Computed values

crystal  space group  method  result
BiGaGeO5  C2/c  r2SCAN  distance to the next valence band 0.29 eV
Al2 Ca1 O6 Si1  C2, No. 5  r2SCAN  gap slope with pressure 52.2 meV/GPa; calculated gap slope with log volume -7.72 eV; calculated least direct gap slope with log volume -7.87 eV; hydrostatic bulk modulus 148 GPa
Au5 Ta1  P6̄2m, No. 189  r2SCAN  states at Fermi level with spin-orbit coupling 0.32 per eV per atom
F6 Hg1 Tc1  C2/m, No. 12  r2SCAN+rVV10  electron mass within layers 0.68 m_e; electron density of states mass 0.83 m_e; effective density of conduction states at 300 K 1.9e+19 per cm³; distance to the next conduction band of its spin 0.79 eV; hole mass 25 m_e; hole mass within layers 18 m_e
Bi1 Hf1 Zr1  I4mm, No. 107  r2SCAN  mean Bader basin volume (Hf) 21.3 Å³; mean Bader basin volume (Zr) 19.0 Å³; mean Bader basin volume (Bi) 29.3 Å³
Co1 Ga5 Rh4  P4/mmm, No. 123  r2SCAN  calculated band gap 0.0 eV
Mo2 Nb1 Ta6  C2/m, No. 12  r2SCAN  calculated band gap 0.0 eV
Al3 Ca2 Cu7  P2/m, No. 10  r2SCAN  colour CIELAB (L*) 84; colour CIELAB (a*) 2; colour CIELAB (b*) 20; colour CIELAB (C*) 20